{"formula": "hafnon (HfSiO4)", "case": "point defect Ge(Si)", "xc": "r²SCAN", "distance between Ge and its nearest neighbor O in the -2 charge state [Å]": 1.93, "off-centre displacement of the Ge atom at charge -2 [Å]": 0.50}
{"formula": "ordered PbZr0.5Ti0.5O3", "sg": "R3m", "case": "point defect Ge(Zr)", "xc": "DD-RSH-CAM", "remark": "this charge state isn't settled", "distance between Ge and its nearest neighbor O in the -2 charge state [Å]": 1.88, "off-centre displacement of the Ge atom at charge -2 [Å]": 0.37}
{"formula": "ZnInGaO4", "sg": "R3m", "case": "point defect Ge(Zn)", "xc": "DD-RSH-CAM", "distance between Ge and its nearest neighbor O in the +2 charge state [Å]": 1.77, "off-centre displacement of the Ge atom at charge +2 [Å]": 0.02}
{"formula": "WO3", "sg": "P21/c", "case": "point defect Ge(W)", "xc": "r²SCAN", "remark": "this charge state isn't settled", "distance between Ge and its nearest neighbor O in the -3 charge state [Å]": 1.81, "off-centre displacement of the Ge atom at charge -3 [Å]": 0.09}
{"formula": "ordered Hf0.5Zr0.5O2", "sg": "P21", "case": "point defect Ge(Hf), an ordered alloy", "xc": "HSE06", "distance between Ge and its nearest neighbor O in the +2 charge state [Å]": 1.82, "off-centre displacement of the Ge atom at charge +2 [Å]": 0.38, "distance between Ge and its nearest neighbor O in the 0 charge state [Å]": 1.86, "off-centre displacement of the Ge atom at charge 0 [Å]": 0.25, "distance between Ge and its nearest neighbor O in the -2 charge state [Å]": 1.95, "off-centre displacement of the Ge atom at charge -2 [Å]": 0.28}
{"formula": "alpha-Ga2O3", "case": "point defect Ge(Ga)", "xc": "r²SCAN", "distance between Ge and its nearest neighbor O in the +1 charge state [Å]": 1.87, "off-centre displacement of the Ge atom at charge +1 [Å]": 0.07}
{"formula": "rhombohedral BaTiO3", "sg": "R3m", "case": "Ge on Ti's site", "xc": "r²SCAN", "distance between Ge and its nearest neighbor O in the +2 charge state [Å]": 1.79, "off-centre displacement of the Ge atom at charge +2 [Å]": 0.22, "distance between Ge and its nearest neighbor O in the +1 charge state [Å]": 1.89, "off-centre displacement of the Ge atom at charge +1 [Å]": 0.22, "distance between Ge and its nearest neighbor O in the 0 charge state [Å]": 1.91, "off-centre displacement of the Ge atom at charge 0 [Å]": 0.08}
{"formula": "α-quartz SiO2", "sg": "P3221", "case": "Ge on Si's site", "xc": "r²SCAN", "distance between Ge and its nearest neighbor O in the -2 charge state [Å]": 1.83, "off-centre displacement of the Ge atom at charge -2 [Å]": 0.48}
{"formula": "tetragonal ZrO2", "case": "point defect Ge(Zr)", "xc": "DD-RSH-CAM", "remark": "this charge state isn't settled", "distance between Ge and its nearest neighbor O in the +4 charge state [Å]": 1.79, "off-centre displacement of the Ge atom at charge +4 [Å]": 0.07, "distance between Ge and its nearest neighbor O in the +2 charge state [Å]": 1.79, "off-centre displacement of the Ge atom at charge +2 [Å]": 0.06, "distance between Ge and its nearest neighbor O in the 0 charge state [Å]": 1.78, "off-centre displacement of the Ge atom at charge 0 [Å]": 0.00}
{"formula": "cubic La2O3", "case": "point defect Ge(La), on the 8a site with 6 O neighbours at a mean 2.45 Å", "xc": "DD-RSH-CAM", "distance between Ge and its nearest neighbor O in the +1 charge state [Å]": 1.76, "off-centre displacement of the Ge atom at charge +1 [Å]": 0.73, "distance between Ge and its nearest neighbor O in the -1 charge state [Å]": 1.91, "off-centre displacement of the Ge atom at charge -1 [Å]": 0.61}
{"formula": "zircon (ZrSiO4)", "case": "point defect Ge(Si)", "xc": "DD-RSH-CAM", "remark": "this charge state isn't settled", "distance between Ge and its nearest neighbor O in the +1 charge state [Å]": 1.69, "off-centre displacement of the Ge atom at charge +1 [Å]": 0.21, "distance between Ge and its nearest neighbor O in the 0 charge state [Å]": 1.72, "off-centre displacement of the Ge atom at charge 0 [Å]": 0.00, "distance between Ge and its nearest neighbor O in the -2 charge state [Å]": 1.91, "off-centre displacement of the Ge atom at charge -2 [Å]": 0.45}
{"formula": "bixbyite In2O3", "case": "point defect Ge(In), on the 8a site with 6 O neighbours at a mean 2.18 Å", "xc": "r²SCAN", "distance between Ge and its nearest neighbor O in the +1 charge state [Å]": 1.96, "off-centre displacement of the Ge atom at charge +1 [Å]": 0.00}